First-principles data

Q: What does GLLB-SC give for an atomically thin sheet of lead(II) oxide (strained +1.5% along both in-plane axes)?
A: The m_e* is 0.42 m_0.

Task: estimate the DFT (PBEsol) result for GeSi₃O₈ [C2/m].
Answer: m_e* 0.43 m_0

Task: estimate the DFT (PBEsol) result for Y₃Si₆N₁₁ [P4bm] (+1.5% biaxial strain parallel to (001)).
Answer: m_e* 1.37 m_0

Experimentally, RbI (Fm-3m) has an electron mass of 0.72 m_e (polaron mass, cyclotron resonance).
Task: estimate the DFT (PBEsol) result for NaCl-type rubidium iodide.
Answer: m_e* 0.31 m_0